First-principles data

We ran r2SCAN meta-GGA on a free-standing 2D crystal of Ge2Al2Se5 (space group #164) (1 layer) and found that its CBM depth below vacuum is 5.23 eV.

When a (10-11) slab of Zn2CaSb2 (space group #164) (3.5 Å film) is calculated with DFT (PBE), the ⟨d_NN⟩ is 2.785 Å, the film thickness measured between the outermost atomic centers is 0.963 Å and the separation of the closest pair of atoms is 2.679 Å.

When a (11-20) slab of CuNaAs (space group #194) (8.1 Å film) is calculated with PET-OMat-S (machine-learned potential), the surface formation energy is 0.70 J/m2.

When a (110) slab of titanium mononitride (7.5 Å film) is calculated with DFT (PBE), the surface formation energy is 2.67 J/m2.

When a neutral Ni-on-Pt antisite defect in NiPtSi2 (space group #99) (32-atom cell, from the pure elements) is calculated with DFT-LDA, the energy of formation is 0.21 eV.

We ran DFT (PBE) on a neutral Cd vacancy in InCdScO4 (space group #160) (49-atom cell, from the pure elements) (remark: doubtful: it includes the strain energy of another functional's geometry) and found that its energy of formation is 5.40 eV.

When a (100) slab of AgO4I (space group #121) (5.2 Å film) is calculated with PBE+D3, the calculated band gap is 1.14 eV. Experiment gives bulk AgO4I (I41/a) a band gap of 1.69 eV (direct).

We ran MACE-MPA-0 (machine-learned potential) on a (11-20) slab of lithium bismuthate (space group #167) (10.9 Å film) and found that its surface formation energy is 0.82 J/m2.